Calculated properties

[PBEsol ΔSCF on r2SCAN+rVV10 geometries] fluorinated wurtzite ZnO(10-10), with 11.9 F per nm², surface Zn atom (bonded to 2 F and O, and to F of the adsorbate; 1.1 Å below the adsorbate-free surface's top heavy atom) beside reacted F2 (split into 2 × F (on Zn)), coverage 0.75 per nm² (remark: its lab check passed, but had no case like this; the surface is metastable, as it has a lower form; other products may be lower): core-level Zn 2p3/2 binding-energy shift (relative to the substrate's own line) = 0.96 eV